Simulation summary

r2SCAN meta-GGA predicts that a neutral zirconium-site vacancy (V_Zr) in Sr6CaZr(BO3)6 (space group #148) (under zirconium-rich conditions) has an E_form of 15.24 eV.